Simulation summary

According to DFT-PBEsol, BaSrZrSnO$_{6}$ [F$\bar{4}$3m, No. 216] (remark: doubtful) has a hole mass (harmonic mean over directions) of 1.170 m_e.
According to r2SCAN+rVV10, selenium [P3$_{1}$21, No. 152] (+3% (0001) biaxial strain, out-of-plane dimension fixed) has a hole mass (harmonic mean over directions) of 0.453 m_e, an energy relative to the unstrained cell of 3.629 meV/atom and a mean in-plane stress, positive in tension of 0.737 GPa. When unstrained Se (trigonal, P3121) is measured, the hole mass is 1.4 m_e (density-of-states).
According to RPBE, PbGeSSe [Pmn2$_{1}$, No. 31] (applied [001]–[100] shear of +4.5%) has a hole mass (harmonic mean over directions) of 0.464 m_e.
At the MS2 level, TaNbS$_{5}$ [Pmn2$_{1}$, No. 31] shows a hole mass (harmonic mean over directions) of 1.019 m_e.